crystal; case; functional; remark; d_min(Mo_ads-Mo_surf) [angstrom]; minimum adsorbate–surface Mo–Si distance [angstrom]; internal Mo-F bond length of the adsorbate [angstrom]
MoF adsorbed on Si-terminated Mo3Si(110) precovered with 5.9 F per nm²; 1.35 nm² cell; rev-vdW-DF2; the layer rearranges into a higher form than its reference, and a lower one may exist; 2.46; 2.55; 1.88